formula	space group	theory	lowest zone-centre optic mode frequency (negative when imaginary) [1/cm]
tetragonal ZnZr4In5	P4/mmm	GGA-PBEsol	34.72
tetragonal Ta5CoSi2	P-4m2	HSE	93.96
tetragonal Y3Si2C2	I4/mmm	SevenNet-l3i5 (machine-learned potential)	80.22
orthorhombic TiNb6Pb	Amm2	MACE-MPA-0 (machine-learned potential)	83.99
RuCo4Ga3	P4/mmm	PET-OMat-S (machine-learned potential)	86.00
Hf3Pt	Pm-3n	SOGGA	77.73
trigonal ordered SnTe0.25S1.75	P3m1	MACE-MPA-0+D3(BJ) (machine-learned potential)	67.17
rhombohedral H4MnP3NS6	R3	PET-OMat-S (machine-learned potential)	75.03